DFT results

Si36N22C28H54 model of a-SiCN:H at 39 at% H, reaction Si-H + CH3OH → Si-OCH3 + H2 of one molecule with one Si-H bond, single typical site, bond length 1.5 Å, target Si coordination: 1 H, 1 N, 2 C, leaving H coordination: 1 Si / rev-vdW-DF2 on r2SCAN+rVV10 geometries (remark: not checked against measurements; the glass is a bond-switching model) / reactant complex energy with respect to the isolated molecule and the empty glass -0.59 eV